Calculated properties

According to optB88-vdW//rev-vdW-DF2, the reaction Ru(EtCp)* + O* → Ru(cyclo[C(CHCH3)CHCHCHCH])* + OH* on Ru(10-11) (remark: this method puts whole depositions too far uphill) has a ΔEr (each adsorbed species calculated separately) of 0.26 eV.